DFT results

| Compound | Space group | expt. | Theory | Calculated bandgap [eV] |
|---|---|---|---|---|
| BiPoF | P-3m1, #164 | - | HSE06 hybrid DFT | 0.53 |
| TaNiP | P-62m | - | r2SCAN meta-GGA | 0.00 |
| rock-salt KBr | Fm-3m, #225 | band gap = 7.5 eV (NaCl structure, approximate value) | HSEsol | 5.52 |
| Ba4O5H2 | P-3m1, #164 | - | HSE06 hybrid DFT | 3.81 |
| NaV2F6 | P312 | - | r2SCAN+U | 0.37 |
| AlZn2CuSe4 | I-42m, #121 | - | r2SCANh | 2.18 |
| ordered AgTa0.5Nb0.5O3 | R3, #146 | - | r2SCANh | 3.20 |
| YPt2Al3 | P6/mmm | - | DFT (PBE) | 0.00 |